Calculated properties

formula  case  functional  remark  ²⁷Al quadrupolar coupling constant [MHz]
wurtzite AlN  Mo_Al center, charge 0, spin 1/2, about Cs symmetry, nucleus: Al with 4 N at 1.87 to 1.91 Å, 3.3 Å from the atom with the most spin, mean of 2 alike  r²SCAN on HSE06 geometries  the ground state is unsure; the sign means little, as η is near 1  -2.97